Calculated properties

LAK on r²SCAN geometries run on a-GaZnO (Ga:Zn = 2:1), O atom (bonded to 2 Ga and 1 Zn; 3.54 Å from the defect) at interstitial H (charge +1; as a hydroxyl; nearest metals Ga at 2.4 Å, Zn at 2.5 Å, Zn at 2.6 Å, Ga at 2.7 Å and Ga at 3.0 Å) (remark: such values missed their lab check; a learned potential made the glass; includes a lasting rearrangement of the glass) finished: NQCC C_Q for ¹⁷O = 5.91 MHz
G0W0@ωB97X-D3(BJ)//ωB97X-D3(BJ) run on gaseous ZnCl(NC4H8), name: chloro(pyrrolidino)zinc (remark: not checked against measurements) finished: EB of occupied level 8 (numbered from the HOMO, degenerate levels grouped) = 14.0 eV, EB of occupied level 9 (numbered from the HOMO, degenerate levels grouped) = 14.9 eV, EB of occupied level 10 (numbered from the HOMO, degenerate levels grouped) = 15.9 eV, EB of occupied level 11 (numbered from the HOMO, degenerate levels grouped) = 16.6 eV, EB of occupied level 12 (numbered from the HOMO, degenerate levels grouped) = 17.7 eV, EB of occupied level 13 (numbered from the HOMO, degenerate levels grouped) = 17.8 eV
r²SCAN run on W/a-Al2O3/W junction with (110)-oriented electrodes, W atom (bonded to 1 O at 2.16 Å, 8 W at 2.62 to 3.22 Å and 1 Al at 3.06 Å; in the electrode's outer plane) in a stack (remark: one small model of the interface; the stack has a lower, rebuilt form) finished: ground-state QTAIM charge of W = 0.02 e
ωB97M-V//PBE0-D3(BJ) run on gas-phase reaction AlMeCl2 + HF → AlMeFCl + HCl (remark: not checked against measurements; the saddle lies below the separated products; the reactants first form a complex; the barrier from the reactants' complex may be much higher) finished: one-step Gibbs activation energy at 298 K and 1 bar with respect to the free reactants = 5 kJ mol⁻¹, one-step Gibbs activation energy at 500 K and 1 bar with respect to the free reactants = 36 kJ mol⁻¹, one-step Gibbs activation energy at 700 K and 1 bar with respect to the free reactants = 66 kJ mol⁻¹
r²SCAN on HSE06 geometries run on wurtzite AlN in P6_3mc, hexagonal, carbon at the nitrogen position paired with yttrium at the aluminum position (C_N–Y_Al), charge 0, spin 1/2, about C3v symmetry, nucleus: Al with 3 N at 1.88 to 1.89 Å and 1 C at 1.94 Å, 1.94 Å from the atom with the most spin, mean of 3 alike finished: ²⁷Al quadrupolar coupling constant = -3.03 MHz, net unpaired spin inside the atomic Voronoi polyhedron = 0.003 electrons
r²SCAN+rVV10 run on polar orthorhombic (Pca21) Hf0.5Zr0.5O2 with Er on 6.25% of the cation sites and compensating vacancies on 1.56% of the O sites, (001) film at -2% biaxial strain, one quasi-random Hf15Zr15Er2O63 cell, uniform polarization reversal with the polar and spacer layers swapping roles (remark: 4f levels left out) finished: transition-state volume per cation = 32.89 Å3, calculated band gap (at the transition state) = 4.06 eV
HSE06 on r²SCAN geometries run on amorphous Ga-Zn oxide (Ga:Zn = 5:1), O atom (neighbours Ga at 1.87 Å (which has 4 O), Ga at 1.95 Å (5 O), Ga at 2.00 Å (4 O); 1.79 Å from the defect) at an O vacancy with one H 2.9 Å away (charge 0; as H on metal; the missing O was bonded to 3 Ga; the metals nearest to the vacant site are Ga at 1.7 Å, Ga at 1.8 Å, Ga at 2.2 Å, Ga at 3.4 Å and Ga at 3.4 Å) (remark: not checked against measurements; a learned potential made the glass; this form is never the stable one in HSE06) finished: A_iso(¹⁷O) = -68.5 MHz, ¹⁷O HFC tensor principal value of least magnitude = -55.0 MHz, principal value of A(¹⁷O) with the second-largest magnitude = -55.8 MHz, principal ¹⁷O hyperfine coupling constant of largest magnitude = -94.7 MHz
HSE run on HfSiO4 in I41/amd, Y on Hf's site, net spin 1 μB at charge 0 and 0 μB at charge -1 (remark: depends on the cell's size; such values missed their lab check) finished: Franck–Condon shift dFC in charge state 0, from the geometry of charge state -1 = 0.50 eV, Huang–Rhys factor on the q = 0 potential energy surface, starting from the q = -1 structure = 11, 1D effective phonon energy ħΩ, charge 0, 0/-1 CCD = 26 meV, Franck–Condon shift dFC in charge state -1, from the geometry of charge state 0 = 1.67 eV, Huang–Rhys factor on the q = -1 potential energy surface, starting from the q = 0 structure = 46, 1D effective phonon energy ħΩ, charge -1, 0/-1 CCD = 32 meV
GGA-PBEsol run on Mo on the Al site at the coincidence interface between Al3Sc(111) and N-terminated TaN(0001) in the WC structure, one solute atom per 0.87 nm², matched at 1:4 surface cells, rotated by 0°, TaN strained by -1.6% and -1.6% (remark: not checked against measurements; an idealized interface, with no sites tried inside the TaN; a lower, rearranged form isn't counted) finished: E_seg,min (from a substitutional site in bulk Al3Sc, negative if bound) = -0.24 eV
rev-vdW-DF2 run on dissociation of adsorbed Si2H6 into SiH3SiH2* and H* on the Ru/Si-terminated (110) surface of CsCl-type RuSi at a Cl precoverage of 7.2 nm⁻², 0.97 nm² cell (remark: this method missed its lab check on clean surfaces' barriers; the surface itself rearranges; the layer rearranges into a higher form than its reference, and a lower one may exist; any barrier to entering the layer is left out) finished: transition-state level on the energy profile, with the gas-phase reactant as zero = -0.97 eV
PBEsol on HSE06 geometries run on monoclinic HfO2 in P21/c, Al on Hf's site next to interstitial Cu, charge -1, spin 1/2, about C1 symmetry, nucleus: Hf with 7 O at 2.08 to 2.28 Å and 1 Cu at 2.60 Å, 2.6 Å from the atom with the most spin (remark: hardly checked against measurements for such a metal; this charge is never the stable one; the orbital term is left out, and may be large; the isotropic part lacks core polarization) finished: Hf-177 isotropic HFCC = 23.6 MHz, axial part (A∥ − A_iso)/2 of the ¹⁷⁷Hf hyperfine tensor = 7.62 MHz
r²SCAN run on beta-Ga2O3 in C2/m, P on O's site, charge -1, at a 3-fold site of O, Cs symmetry, atom: the defect's P, with 5 Ga as neighbours finished: Einstein frequency along the stiffest axis (all other atoms fixed) = 476 cm-1, middle principal Einstein frequency of the atom with the rest of the lattice held fixed = 372 cm-1, Einstein-oscillator wavenumber ν̃_E for one atom vibrating along its axis of smallest force constant in an otherwise rigid lattice = 351 cm-1